According to r2SCAN+rVV10, Bi$_5$PtBa$_2$ (space group I4mm) has a calculated band gap with SOC of 0.00 eV. At the r2SCAN level, Au$_3$Ba$_2$Sb (space group Fmmm) shows a real part of the dielectric function at 633 nm of -1.1 and an imaginary permittivity ε″ at 633 nm of 13.